{"formula": "Mn at the Σ13 (510)[001] symmetric tilt grain boundary in fcc Cu", "case": "substituting for Cu 1.9 Å from the boundary plane, one solute atom per 0.98 nm²", "xc": "r2SCAN", "remark": "this method missed its lab check", "segregation energy from substitutional solution in bulk copper (negative when the solute is bound) [eV]": -0.07}